{"compound": "BaMgGe", "space_group": "P4/nmm", "method": "DFT (r2SCAN)", "DOS within ~0.4 eV of E_F [states/eV per atom]": 0.117, "isotropic shear modulus μ (Hill approximation) [GPa]": 24.98, "aggregate Young's modulus Y (VRH) [GPa]": 60.66, "C11 [GPa]": 80.09, "C12 [GPa]": 10.80, "C13 [GPa]": 21.84}
{"compound": "W2Cr2CN3", "space_group": "P-6m2", "system": "neutral C vacancy, 32-atom cell", "method": "hybrid DFT (HSE06)", "DOS within ~0.4 eV of E_F [states/eV per atom]": 0.376}
{"compound": "Ti10Ga6C", "space_group": "P-31m", "system": "tantalum atom occupying a titanium lattice site (Ta_Ti) (site 1 of 3), Ta doping level: 5%", "method": "r2SCAN+SOC", "DOS within ~0.4 eV of E_F [states/eV per atom]": 0.809}
{"compound": "ZrTi5C6", "space_group": "C2/m", "system": "nitrogen atom occupying a carbon lattice site (N_C) (site 1 of 2), 1-in-18 replacement", "method": "DFT (r2SCAN)", "DOS within ~0.4 eV of E_F [states/eV per atom]": 0.149}
{"compound": "Ti2AlN", "space_group": "P63/mmc", "system": "Si substituting for Al, 1 in 8", "method": "hybrid DFT (HSE06)", "DOS within ~0.4 eV of E_F [states/eV per atom]": 0.334}
{"compound": "Zr4IrGa", "space_group": "P4/mcc", "system": "neutral zirconium antisite on the iridium site (Zr_Ir), supercell size: 24 atoms", "method": "OFR2", "DOS within ~0.4 eV of E_F [states/eV per atom]": 1.150}
{"compound": "Ag2Cu3", "space_group": "Fmmm", "method": "WC", "DOS within ~0.4 eV of E_F [states/eV per atom]": 0.271}
{"compound": "Rh3Zn2Al", "space_group": "Cmmm", "system": "neutral aluminum vacancy (V_Al), supercell size: 36 atoms", "method": "DFT (r2SCAN)", "DOS within ~0.4 eV of E_F [states/eV per atom]": 0.560}